{"compound": "amorphous InGaZnO4", "system": "O atom (neighbours Zn at 1.93 Å (which has 4 O), Ga at 1.95 Å (4 O), Zn at 2.11 Å (5 O), In at 2.22 Å (6 O); 3.79 Å from the defect) at interstitial H (charge -1; as H on metal; nearest metals Ga at 1.9 Å, In at 1.9 Å, Ga at 3.2 Å, Ga at 3.2 Å and Ga at 3.4 Å)", "method": "LAK ΔSCF on r²SCAN geometries", "remark": "not checked against measurements; a learned potential made the glass; usually not the lowest form at this charge; includes a lasting rearrangement of the glass; without the cell's charged background, about 0.2 eV higher per unit of positive charge", "O 1s BE shift vs. mean O BE of the defect-free film [eV]": -0.60}